{"compound": "lone copper adatom at a close-packed step on Cu(100) whose edge has zinc in every second site", "method": "transition-state theory on RPBE with r2SCAN+rVV10's prefactor", "remark": "the same calculation in r2SCAN+rVV10 missed its lab check on barriers; the added element's arrangement is assumed", "per-path rate constant for interlayer hopping down the step at 25 °C [s⁻¹]": 45, "per-path rate constant for interlayer hopping down the step at 100 °C [s⁻¹]": 7200, "per-path rate constant for interlayer hopping down the step at 250 °C [s⁻¹]": 2.3e+06, "per-path rate constant for interlayer hopping down the step at 400 °C [s⁻¹]": 5.6e+07}